First-principles data

* Cs2UI6 (space group P-3m1, No. 164): r2SCAN+SOC largest spin moment on one atom 2.087 μB, largest orbital moment on one atom, in size 1.109 μB
* Sr2CoN2O8 (space group C2/m, No. 12), at 4 GPa: r2SCAN meta-GGA (remark: doubtful: the cells may be in different spin or electronic states, so their differences needn't come from the stated change) volume 12.3 Å³ per atom